{"formula": "Fe3CrO8", "sg": "Cmmm", "case": "(010) surface plane", "xc": "r²SCAN", "work function [eV]": 6.55}